Simulation summary

At the r2SCAN level, cubic CoRu [Pm3̄m] shows a density of states within about 0.2 eV of the Fermi energy of 0.700 states/eV per atom, a mean magnitude of the group velocity on the Fermi surface of 4.770 10⁵ m/s, a spin polarisation near the Fermi level of -38.95 % and a largest local magnetic moment (spin contribution) of 2.308 Bohr magnetons.
According to LDA, rock-salt ZnS [Fm-3m] (remark: doubtful) has a density of states within about 0.2 eV of the Fermi energy of 0.162 states/eV per atom.
At the r2SCAN level, monoclinic Ge₂Si₂TiZr [C2] (+3% biaxial strain in the (001) plane, other dimensions held) shows a density of states within about 0.2 eV of the Fermi energy of 0.338 states/eV per atom, an elastic strain energy of 23.42 meV/atom and a mean in-plane normal stress in the tension-positive convention of 7.242 GPa.
According to PW91, Cd3BiNAs2 [P-6m2] (at 4.5 GPa) has a density of states within about 0.2 eV of the Fermi energy of 0.212 states/eV per atom.
At the PBE level, CuTaCo2 [P4/mmm] (on the lattice of TiTaCo2) shows a density of states within about 0.2 eV of the Fermi energy of 1.174 states/eV per atom, a mean magnitude of the group velocity on the Fermi surface of 2.587 10⁵ m/s, a spin polarisation near the Fermi level of -5.28 %, a largest local magnetic moment (spin contribution) of 0.290 Bohr magnetons, an intraband plasma frequency ω_p (isotropic average) of 4.589 eV and an intraband plasma energy for polarisation parallel to the basal plane of 4.393 eV.
According to r2SCAN, HfZrMoN3 [Imm2] has a density of states within about 0.2 eV of the Fermi energy of 0.384 states/eV per atom.
At the rSCAN level, cubic AgRu₂Ta [Fm3̄m] shows a density of states within about 0.2 eV of the Fermi energy of 1.363 states/eV per atom and a mean magnitude of the group velocity on the Fermi surface of 2.861 10⁵ m/s.
According to PBE, hexagonal NbNiS₄ [P6̄m2] (+2.4% biaxial strain in the (0001) plane) has a density of states within about 0.2 eV of the Fermi energy of 0.533 states/eV per atom.